Calculated properties

MACE-MPA-0 (machine-learned potential) run on rhombohedral MnAgF6 (R-3) (remark: doubtful: the cell is unstable against strain in DFT) finished: C11 = 13.70 GPa, C12 = 26.17 GPa, C13 = 19.74 GPa, C33 = 55.68 GPa, C44 = -3.20 GPa